First-principles data

Calculations on Cr (space group Im-3m) with r2SCAN+rVV10 yield a cohesive energy of 3.75 eV atom⁻¹. Measurements on Cr (Im-3m) find a cohesive energy of 4.12 eV per atom (sublimation energy).